{"compound": "Ti-doped Ir Σ5 (310)[001] symmetric tilt grain boundary (fcc)", "system": "0.94 nm² per solute atom", "method": "PBEsol", "remark": "the same calculation in r2SCAN missed its lab check", "segregation energy from a substitutional site in bulk Ir (negative if bound) (most stable site) [eV]": -0.22}
{"compound": "Cl at the Ir(111)/TiN(111) coincidence interface with Ti-terminated TiN", "system": "substituting at the Ir site of greatest compression, areal density one solute per 1.02 nm², 16:13 cell matching, rotation angle 13.9°, TiN in-plane strains of 0.8% and 0.8%", "method": "r²SCAN", "remark": "not checked against measurements; an idealized interface, with no sites tried inside the TiN", "segregation energy from a substitutional site in bulk Ir (negative if bound) [eV]": -0.45}
{"compound": "Cl at the coincidence interface of Ir(111) with Al-terminated α-Al2O3(0001)", "system": "substituting for Ir 3.9 Å from the interface plane, one solute atom per 0.77 nm², matched at 3:1 surface cells, rotated by 30°, Al2O3 strained by -1.1% and -1.1%", "method": "r²SCAN", "remark": "not checked against measurements; an idealized interface, with no sites tried inside the Al2O3; the cell's two interfaces act on each other across the thin layer", "segregation energy from a substitutional site in bulk Ir (negative if bound) [eV]": -0.42}
{"compound": "Ti at the coincidence interface of Ir(111) with O-terminated α-quartz SiO2(0001)", "system": "substituting on the most open Ir site, one solute atom per 0.83 nm², matched at 13:4 surface cells, rotated by 13.9°, SiO2 strained by -0.4% and -0.4%", "method": "r²SCAN", "remark": "not checked against measurements; an idealized interface, with no sites tried inside the SiO2; the partner has distorted", "segregation energy from a substitutional site in bulk Ir (negative if bound) [eV]": -0.27}
{"compound": "F at the Ir(111)/TaN(0001) coincidence interface with Ta-terminated WC-type TaN", "system": "1.02 nm² of interface per solute atom, surface cell ratio 16:13, relative rotation 13.9°, residual TaN strain 2.7% / 2.7%", "method": "PBEsol", "remark": "not checked against measurements; an idealized interface, with no sites tried inside the TaN", "segregation energy from a substitutional site in bulk Ir (negative if bound) (most stable site) [eV]": -4.11}
{"compound": "S at the Ir(111)/bcc Ta(110) coincidence interface", "system": "one impurity atom per 0.77 nm² at the lowest-energy interstitial site, commensurate at 6:5 surface unit cells, relative rotation 19.5°, Ta slab under 0.8% and -1.3% strain", "method": "r²SCAN", "remark": "not checked against measurements; an idealized interface, with no sites tried inside the Ta", "segregation energy from a substitutional site in bulk Ir (negative if bound) [eV]": -1.58}